r2SCAN+U predicts that thorium uranium oxide (Th₄UO₁₀) (R3̄m) has a hull distance of 8 meV per atom and a mass per unit volume of 10.15 g/cm³.
r2SCAN gives Mg16GaAl12 (Cm) a density of states at the Fermi level of 0.35 per eV per atom.
r2SCAN predicts that cesium palladium mercury hydride (Cs₂PdHg₂H₄) (I4/mmm) has a principal EFG component Vzz at the Cs site of 2.55 ×10²¹ V/m², an EFG asymmetry parameter η at the Cs site of 0.00, a modulus of the cesium nuclear quadrupole coupling e²Qq/h of 0.211 MHz, a highest nuclear quadrupole resonance frequency of cesium of 0.045 MHz, a principal EFG component Vzz at the H site of 0.95 ×10²¹ V/m² and an EFG asymmetry parameter η at the H site of 0.02.
r2SCAN+rVV10 gives C12H8CdN2O4S (P-421m) a conduction-band density-of-states effective mass of 13 m₀, an effective conduction band density of states (300 K) of 1.2e+21 cm⁻³, an energy of the next conduction band above the lowest one of 0.00 eV, an effective mass (holes) of 2.0 m₀, a mh* (DOS) of 3.9 m₀ and a valence band effective density of states Nv at 300 K of 1.9e+20 cm⁻³.